Simulation summary

Calculations on Si7C (P-43m) (-3% biaxial strain in the (001) plane) with MS2 yield an average volume per atom of 16.6 Å³/atom.